First-principles data

r2SCAN predicts that TaVFe2 in P4/mmm, no. 123 has a reflection dip wavelength λ_dip of 510 nm and a minimum reflectance of the dip of 50 %. r²SCAN+rVV10 gives ZrVS4 in C2/m, no. 12 a reflection dip wavelength λ_dip of 420 nm and a minimum reflectance of the dip of 29 %. r2SCAN predicts that CuAl in P21/m has a reflection dip wavelength λ_dip of 670 nm and a minimum reflectance of the dip of 62 %. r2SCAN predicts that Sc2SiAs in Cmcm, no. 63 has a reflection dip wavelength λ_dip of 660 nm and a minimum reflectance of the dip of 39 %.